Calculated properties

Compound; System; Method; Remark; Conduction band minimum below the vacuum level [eV]
GeSe (germanium(II) selenide); two-dimensional crystal; HSE; -; 3.23
SnGeSeTe; two-dimensional crystal, -1.6% uniaxial strain along a shortest lattice vector; HSE06@PBE; doubtful; 3.22
Hf2TiSnS8; two-dimensional crystal; HSE; -; 5.51
Ge2SSe; two-dimensional crystal, +1.2% biaxial strain in its plane; GGA-PBE; -; 3.38